Calculations on a gallium–iron defect pair (Ga_Si–Fe_i) in diamond cubic Si [Fd-3m] (charge 0, spin 3/2, about C3v symmetry, nucleus: Si with 4 Si at 2.34 to 2.36 Å, 4.79 Å from the atom with the most spin, mean of 3 alike) with PBEsol on HSE06 geometries yield a spin density integrated over the atom's Voronoi cell of 0.011 electrons.